{"formula": "Pd₃Ga", "sg": "P6₃/mmc", "xc": "LDA+SOC", "density of states within about 0.2 eV of the Fermi level [states/eV per atom]": 0.878}
{"formula": "Pt2ZnGe2", "sg": "P-3m1", "case": "at 4 GPa", "xc": "HSE06", "density of states within about 0.2 eV of the Fermi level [states/eV per atom]": 0.231}